formula, theory, remark, "through-layer migration barrier for an atom landing on the upper face, relative to its landing site [eV]"
one Ni atom on free-standing monolayer 1T-PtSe2 with one Se vacancy in the upper face, HSE06+rVV10 on r²SCAN+rVV10 geometries, not checked against measurements, 1.27